First-principles data

tetragonal Mg2K2SbP (space group P4mm, No. 99), 1/1 SL / AM05 / formation energy: -0.6 eV per atom
trigonal K2Rb3CsAs2 (space group P3m1, No. 156), +2% axial strain in the [0001] direction / r2SCAN meta-GGA / lattice constant a: 5.880 Å / lattice constant c: 11.27 Å / density: 3.037 g/cm³ / mean distance to the nearest neighbour: 3.550 Å / shortest distance from As to its first shell of neighbours: 3.395 Å / longest distance from As to its first shell of neighbours: 3.895 Å
cubic Cu3PdN (space group Pm-3m, No. 221) / OFR2 / volume: 11 Å³ per atom
W2SiGe3 (space group C2) / HSE06 hybrid DFT / computed band gap: 0.0 eV
orthorhombic GeSn2SiO8 (space group Cmm2, No. 35) / DFT-LDA (remark: doubtful: it includes the strain energy of another functional's geometry) / formation energy: -2.2 eV per atom
tetragonal AgFr2SbBr2Cl4 (space group I4/mmm, No. 139) / PET-MAD-S 1.6 (machine-learned potential) / shear modulus (Hill average): 11.40 GPa / Young's modulus (Hill average): 30.24 GPa / elastic constant C11: 44.89 GPa / elastic constant C12: 22.80 GPa / elastic constant C13: 16.55 GPa / elastic constant C33: 60.68 GPa
monoclinic Pt2Co3Al (space group P2/m, No. 10) / r2SCAN meta-GGA (remark: doubtful: the cell isn't fully relaxed; without LO-TO splitting) / highest zone-center phonon: 360 cm⁻¹
rhombohedral CsSbSe2 (space group R3m, No. 160) / DFT (PBEsol) / formation energy: -0.7 eV per atom
YGaO2S (space group P4mm), on the lattice of YAlO2S / rSCAN / computed band gap: 2.9 eV
ZrSi3C4 (space group R3m), on the lattice of TiSi3C4 / rev-vdW-DF2 / computed smallest direct gap: 1.087 eV
cubic BeMg3Te4 (space group P-43m, No. 215) / DFT (PBEsol) / computed band gap: 2.4 eV
tetragonal V2Ta2GeSi (space group P4mm, No. 99) / DFT (PBEsol) / volume: 15 Å³ per atom
KMgP (space group P4/nmm) / DFT-LDA / computed band gap: 1.5 eV
tetragonal SiS2 (space group I4/mcm, No. 140) / HSE06 hybrid DFT / formation energy: 0.3 eV per atom; vs expt.: SiS2 (Ibam): formation enthalpy -0.8658 eV/atom (298 K)
tetragonal Zn2OsY3 (space group P4/mmm, No. 123) / DFT (PBEsol) / lowest optical phonon at the zone centre (negative if imaginary): 75.85 cm⁻¹
triclinic PdO2F2 (space group P-1, No. 2) / evGW@r2SCAN / computed band gap: 3.1 eV
rhombohedral MoMnF6 (space group R-3, No. 148) / r2SCAN meta-GGA / density: 3.997 g/cm³ / mean distance to the nearest neighbour: 1.986 Å / lattice constant a: 5.210 Å / lattice constant c: 14.04 Å / mean distance from the Mo site to its 6 nearest neighbours: 1.975 Å
cubic NiRuSc2 (space group Fm-3m, No. 225) / PET-OMat-S (machine-learned potential) / shear modulus (Hill average): 51.41 GPa / Young's modulus (Hill average): 135.4 GPa / elastic constant C11: 185.4 GPa / elastic constant C12: 91.73 GPa / elastic constant C44: 54.69 GPa / Poisson's ratio (Hill average): 0.317
orthorhombic Zn2Ni2Co3FeN2 (space group Fmmm, No. 69) / r2SCAN+rVV10 / computed band gap: 0.0 eV
rhombohedral AlB4N3P2 (space group R3m, No. 160) / PET-OMAD-S (machine-learned potential) / elastic constant C44: 138.9 GPa / Poisson's ratio (Hill average): 0.233 / Vickers hardness (empirical estimate): 20.96 GPa / longitudinal speed of sound in a polycrystal: 11.17 km/s / transverse speed of sound in a polycrystal: 6.593 km/s / elastic Debye temperature: 1043 K
In2Ga2AlP5 (space group R3m) / r2SCAN meta-GGA / lattice constant a: 3.985 Å / lattice constant c: 48.98 Å / density: 4.074 g/cm³ / mean distance to the nearest neighbour: 2.397 Å
monoclinic Nb2Mg2S7 (space group C2/m, No. 12) / r2SCAN meta-GGA / electron effective mass: 0.53 electron masses
hexagonal SnCuTa (space group P6_3/mmc, No. 194) / r2SCAN meta-GGA / density: 11.95 g/cm³ / mean distance to the nearest neighbour: 2.691 Å / lattice constant a: 4.513 Å / lattice constant c: 5.723 Å / mean distance from the Ta site to its 14 nearest neighbours: 2.957 Å
rhombohedral RhYF6 (space group R-3, No. 148) / DFT (PBEsol) / lattice constant c: 14.32 Å / density: 4.068 g/cm³ / mean distance to the nearest neighbour: 1.991 Å